crystal & system & theory & remark & log10 of the reaction probability per collision from the gas (300 °C, if the layer doesn't block it) \\
\hline
HCOOH* → HCO* + OH* on CO/Ir(111) (CO precoverage = 3.9 nm⁻²) & 1.03 nm² cell & harmonic transition-state theory on r2SCAN+rVV10//rev-vdW-DF2 & the same calculation in rev-vdW-DF2 missed its lab check on clean surfaces' barriers; any barrier to entering the layer is left out & -0.4 \\
the reaction RuCp2* → Ru(Cp)* + (Cp)* on Ru(10-15) precovered with 11.8 H per nm² & 1.69 nm² cell & harmonic transition-state theory on optB88-vdW//rev-vdW-DF2 & the same calculation in rev-vdW-DF2 missed its lab check on clean surfaces' barriers; may be too fast, as any rise to the separated fragments isn't counted & 0.0 \\